Formula, Case, Method, Remark, "Zn 2p chemical shift in binding energy, referenced to the average of all Zn sites in the defect-free film [eV]"
non-crystalline In–Ga–Zn oxide with [In]:[Ga]:[Zn] = 1:1:4, "Zn atom (with a share of the trapped electrons; neighbours O at 1.95, 2.00 and 2.15 Å; nearest metal In at 2.72 Å; 1.75 Å from the defect) at an O vacancy (charge 0; the missing O was bonded to 2 In and 2 Zn; nearest metals In at 1.5 Å, Zn at 1.8 Å, Zn at 2.2 Å, Ga at 3.0 Å and In at 3.1 Å)", HSE06 ΔSCF on r²SCAN geometries, not checked against measurements; a learned potential made the glass, 0.24